Computed values

r²SCAN predicts that a Ga atom (bonded to 4 O; 3.33 Å from the defect) at an O vacancy holding two H (charge +2; as one H on metal and a hydroxyl; the missing O was bonded to 2 Ga and 1 Zn; nearest metals Ga at 1.8 Å, Ga at 1.9 Å, Zn at 3.2 Å, Ga at 3.4 Å and Ga at 3.5 Å) in amorphous Ga-Zn oxide (Ga:Zn = 2:1) (remark: not checked against measurements; a learned potential made the glass; without the cell's charged background, about 0.2 eV higher per unit of positive charge; with the core hole its sign may differ) has a Ga 1s binding energy shift without final-state effects, relative to the Ga average in the defect-free film of 0.23 eV and a defect-induced initial-state shift in the Ga 1s binding energy of the same atom of 0.07 eV.